With r²SCAN, we obtain for Sb replacing Si adjacent to As replacing Si in zinc-blende SiGe (modeled as an ordered alloy) a binding energy (positive if they attract) (As_Si(+1) + Sb_Si(+1) → As_Si–Sb_Si(+2)) of -0.28 eV. With r2SCAN with HSE06 band edges, we obtain for Cl replacing O in Li₃SbO₄ (lithium orthoantimonate) (space group P2/c) (4g site at (0.26, 0.14, 0.02), under growth conditions most favorable to the defect) a formation energy with Fermi level in mid gap of 1.37 eV. With r2SCAN with HSE06 band edges, we obtain for H replacing O in Pb₂ZrTiO₆ (PZT 50/50) (space group R3m) (Wyckoff position 9b at (0.17, 0.83, 0.29), most favourable chemical potential limit for the defect) a formation energy with Fermi level in mid gap of 1.76 eV. Calculations on Al replacing Mg in CdMgO₂ (space group R3̄m) with r2SCAN with HSE06 band edges yield a transition level above valence band (+1/0) of 2.92 eV and a transition level below conduction band (+1/0) of 0.02 eV. Calculations on the (110) surface of AgZn2AlS4 (space group I-42m) (ending in AgAlS2 over S, from the bulk band edges) with HSE06 yield an electron affinity of 3.55 eV. With HSE06, we obtain for Y replacing Hf adjacent to Mg replacing Hf in HfO₂ (hafnium oxide) (space group Pca2₁) a binding energy (positive if they attract) (Mg_Hf(-2) + Y_Hf(-1) → Mg_Hf–Y_Hf(-3)) of -0.26 eV. Calculations on a (112̄0)-oriented Zn₂Ta surface (space group P6₃/mmc) (outermost layer Zn, subsurface Ta₂Zn₂) with r²SCAN yield a work function of 4.61 eV. Calculations on a vacant Ba site in Ca₂Ba₃Si₂N₆ (space group C2/c) (Wyck. 8f, x/a = 0.06, y/b = 0.24, z/c = 0.99) with r2SCAN with HSE06 band edges (remark: further charges may be stable) yield a transition level above valence band (-1/-2) of 0.76 eV and a transition level below conduction band (-1/-2) of 1.87 eV. With r2SCAN with HSE06 band edges, we obtain for interstitial Pd in 4H-silicon carbide (at the allowed chemical potentials that minimize its formation energy) (remark: further charges may be stable) a formation energy with Fermi level at valence band top (charge +4) of 7.74 eV, a formation energy with Fermi level at valence band top (charge +3) of 7.20 eV, a formation energy with Fermi level at valence band top (charge +2) of 7.08 eV, a formation energy with Fermi level at valence band top (charge +1) of 7.49 eV and a formation energy with Fermi level at valence band top (charge 0) of 8.65 eV. Calculations on Mn on Zr's site in Pb3ZrTi2O9 (space group Pmm2) with HSE06 (remark: further charges may be stable) yield a transition level above valence band (0/-1) of 1.11 eV, a transition level below conduction band (0/-1) of 2.28 eV, a transition level above valence band (-1/-2) of 1.89 eV and a transition level below conduction band (-1/-2) of 1.50 eV. Calculations on a vacant As site in AsSe₂ (space group C2) (4c site (0.18, 0.91, 0.06), most favorable growth conditions for this defect) with r2SCAN+rVV10 with HSE06 band edges (remark: From another starting structure this defect rearranged the whole cell, so a lower form exists, its energies are upper limits, and its levels may be wrong) yield a formation energy with Fermi level in mid gap of 0.98 eV. With r²SCAN, we obtain for a (010)-oriented δ-Al₃FeSi₂ surface (space group Pbcn) (outermost layer Si, subsurface Al) a surface energy of 1.50 J/m2. With r2SCAN+rVV10 with HSE06 band edges, we obtain for H vacancy in C8H20Cl4N2Pb (space group P21/c) (site 4e at 0.48 0.71 0.28, in equilibrium with the phases into which the crystal would decompose) (remark: further charges may be stable; By its imaginary polar vibration the perfect crystal would distort at 0 K, and these numbers are for the undistorted form) a formation energy with Fermi level at valence band top (charge +1) of 1.04 eV, a formation energy with Fermi level at valence band top (charge 0) of 1.72 eV and a formation energy with Fermi level at valence band top (charge -1) of 5.54 eV. With r2SCAN with HSE06 band edges, we obtain for W on Ta's site in BiTa7O19 (space group P-6c2) (site 2c at 1/3 2/3 0) a unpaired electrons (charge +1) of 0.00, a unpaired electrons (charge 0) of 1, a unpaired electrons (charge -1) of 2 and a unpaired electrons (charge -2) of 3. With r²SCAN, we obtain for the (211) surface of Li4Ga3Si3O12Br (space group P-43n) (ending in O over O, half a plane of Li, Li (out of LiO) and GaSiO and, on the other side, ending in O (out of LiO) over half a plane of Li and O) a mean surface energy of 1.19 J/m², a filled surface states above valence top of 1.38 eV, an empty surface states below conduction bottom of 0.44 eV and a mean tensile surface stress averaged over directions of -0.2 N/m. Calculations on A-site-ordered perovskite Ru₄Cu₃LaO₁₂ with r²SCAN yield a volume of 10.4 Å³/atom. Calculations on a (100)-oriented Ti₂La₂SiO₉ surface (space group C2/m) (outermost layer O, subsurface La, from the bulk band edges) with r²SCAN yield an electron affinity of 3.43 eV. Calculations on a random alloy of Pt3In0.75Mn0.25 (space group Pm-3m) with r²SCAN yield a volume of 15.9 Å³/atom. Calculations on a disordered solid solution of GaP₀.₉₃₃N₀.₀₆₇ (space group P6₃mc) with HSE06 yield a calculated band gap with spin-orbit coupling of 1.78 eV. Calculations on a (001)-oriented Sn₂PdRuNb₂ surface (space group I4̄2d) (outermost layer RuPd, subsurface Nb₂Sn₂) with r²SCAN yield a work function of 3.86 eV. With DD-RSH-CAM, we obtain for K replacing Ba in Mg₂BaSb₂ (space group P3̄m1) a transition level above valence band (0/-1) of 0.03 eV and a transition level below conduction band (0/-1) of 1.43 eV. With r2SCAN with HSE06 band edges, we obtain for N on the In site in Al₇InN₈ (space group Cm) a zero phonon line (hole capture at charge 0) of 2.43 eV, a relaxation energy (hole capture at charge 0) of 0.80 eV, a mean phonon energy (hole capture at charge 0) of 62 meV, a lower bound on the Huang Rhys factor (hole capture at charge 0) of 12.8, a classical barrier to nonradiative capture (hole capture at charge 0) of 0.84 eV and an emission peak if radiative (hole capture at charge 0) of 1.63 eV. With r²SCAN, we obtain for a (101̄1)-oriented EuBN₂ surface (space group R3̄c) (outermost layer half a plane of N, subsurface BN, Eu, EuBN₂, Eu, BN, 2 N and BN) a surface energy of 1.23 J/m2. With r²SCAN, we obtain for the (001) surface of Sc2Mg2AgAu2Zn (space group P-4m2) (ending in half a plane of AgAu over ScMg) an outer atoms move out from slab middle (Ag) of 0.05 Å and an outer atoms move out from slab middle (Au) of -0.18 Å.